Formula  Symmetry  Case  Method  Remark  Shortest C-As distance (among the unstrained crystal's neighbours, at the highest stress) [Å]  Longest C-As distance (among the unstrained crystal's neighbours, at the highest stress) [Å]  Shortest Ga-As distance (among the unstrained crystal's neighbours, at the highest stress) [Å]  Longest Ga-As distance (among the unstrained crystal's neighbours, at the highest stress) [Å]
gallium(III) arsenide  F-43m, No. 216  ordered alloy with C on 1 of 8 Ga sites, neutral Ga7CAs8 supercell, space group F-43m, uniaxial tension along [111], all other stress components relaxed  r2SCAN meta-GGA  the structure may change to another form before the highest stress; run without spin, though a magnetic state lies lower at the highest stress  1.97  4.02  2.36  2.96